Calculated properties

r2SCAN with HSE06's shift run on amorphous Hf51Ti32Al17 oxide (remark: a learned potential made the glass) finished: calculated Tauc gap = 4.38 eV, refractive index at 633 nm = 2.138
r2SCAN with HSE06's shift run on Hf-Al-O-N glass (cation ratio Hf:Al = 58:42, N/(N+O) = 0.35) (remark: a learned potential made the glass) finished: calculated Tauc gap = 3.84 eV, refractive index at 633 nm = 2.181
r2SCAN with HSE06's shift run on ZrYOx glass (Zr:Y = 73:27) (remark: a learned potential made the glass) finished: calculated Tauc gap = 5.06 eV, refractive index at 633 nm = 2.133
r2SCAN with HSE06's shift run on As–Se–S glass (36 at.% As, 14 at.% Se and 50 at.% S) (remark: a learned potential made the glass; this method failed a lab check: Tauc gap, between like materials) finished: calculated Tauc gap = 1.90 eV
r2SCAN with HSE06's shift run on silicon calcium oxide glass (Ca/(Si+Ca) = 0.18) (remark: a learned potential made the glass) finished: calculated Tauc gap = 6.97 eV, refractive index at 633 nm = 1.523
r2SCAN with HSE06's shift run on SiSrBOx glass (Si:Sr:B = 49:27:24) (remark: a learned potential made the glass) finished: calculated Tauc gap = 6.47 eV, refractive index at 633 nm = 1.569
r2SCAN with HSE06's shift run on amorphous Si73Al15Na12 oxide (remark: a learned potential made the glass) finished: calculated Tauc gap = 6.84 eV, refractive index at 633 nm = 1.477
r2SCAN with HSE06's shift run on Si-Ca-O-N glass (cation ratio Si:Ca = 89:11, N/(N+O) = 0.59) (remark: a learned potential made the glass) finished: calculated Tauc gap = 4.80 eV, refractive index at 633 nm = 1.837
r2SCAN with HSE06's shift run on ZrAlOx glass (Zr:Al = 72:28) (remark: a learned potential made the glass) finished: calculated Tauc gap = 5.21 eV, refractive index at 633 nm = 2.079
r2SCAN with HSE06's shift run on Al-Hf-O-N glass (cation ratio Al:Hf = 63:37, N/(N+O) = 0.41) (remark: a learned potential made the glass) finished: calculated Tauc gap = 3.94 eV, refractive index at 633 nm = 2.079
r2SCAN with HSE06's shift run on amorphous Sb33Te34Se33 (remark: a learned potential made the glass; this method failed a lab check: Tauc gap, between like materials) finished: calculated Tauc gap = 0.786 eV
r2SCAN with HSE06's shift run on amorphous Ge34Te36Se30 (remark: a learned potential made the glass; this method failed a lab check: Tauc gap, between like materials) finished: calculated Tauc gap = 0.824 eV
r2SCAN with HSE06's shift run on Ge–Sb–Te–Se glass (44 at.% Ge, 6 at.% Sb, 29 at.% Te and 21 at.% Se) (remark: a learned potential made the glass; this method failed a lab check: Tauc gap, between like materials) finished: calculated Tauc gap = 0.583 eV
r2SCAN with HSE06's shift run on silicon tellurium oxide glass (Si₀.₄₃Te₀.₅₇O₂) (remark: a learned potential made the glass) finished: calculated Tauc gap = 3.90 eV, refractive index at 633 nm = 1.899
r2SCAN with HSE06's shift run on LaHfAlOx glass (La:Hf:Al = 57:35:8) (remark: a learned potential made the glass) finished: calculated Tauc gap = 5.47 eV, refractive index at 633 nm = 2.030
r2SCAN with HSE06's shift run on hafnium zirconium silicon oxide glass (Hf₀.₇₈Zr₀.₁₂Si₀.₁O₂) (remark: a learned potential made the glass) finished: calculated Tauc gap = 5.54 eV, refractive index at 633 nm = 2.040
r2SCAN with HSE06's shift run on amorphous Si54B38Zr8 oxide (remark: a learned potential made the glass) finished: calculated Tauc gap = 6.14 eV, refractive index at 633 nm = 1.525
r2SCAN with HSE06's shift run on AlYSiOx glass (Al:Y:Si = 63:28:9) (remark: a learned potential made the glass) finished: calculated Tauc gap = 6.01 eV, refractive index at 633 nm = 1.739
r2SCAN with HSE06's shift run on ZrSiScOx glass (Zr:Si:Sc = 74:16:10) (remark: a learned potential made the glass) finished: calculated Tauc gap = 5.26 eV, refractive index at 633 nm = 2.085
r2SCAN with HSE06's shift run on Hf-Si-Al-O-N glass (cation ratio Hf:Si:Al = 57:34:9, N/(N+O) = 0.23) (remark: a learned potential made the glass) finished: calculated Tauc gap = 4.40 eV, refractive index at 633 nm = 2.024
r2SCAN with HSE06's shift run on AlYHfOx glass (Al:Y:Hf = 52:33:15) (remark: a learned potential made the glass) finished: calculated Tauc gap = 5.79 eV, refractive index at 633 nm = 1.831
r2SCAN with HSE06's shift run on HfSrBaSiOx glass (Hf:Sr:Ba:Si = 50:27:18:5) (remark: a learned potential made the glass) finished: calculated Tauc gap = 5.43 eV, refractive index at 633 nm = 1.883
r2SCAN with HSE06's shift run on HfYOx glass (Hf:Y = 64:36) (remark: a learned potential made the glass) finished: calculated Tauc gap = 5.58 eV, refractive index at 633 nm = 2.057
r2SCAN with HSE06's shift run on GeTaOx glass (Ge:Ta = 50:50) (remark: a learned potential made the glass) finished: calculated Tauc gap = 4.99 eV, refractive index at 633 nm = 1.897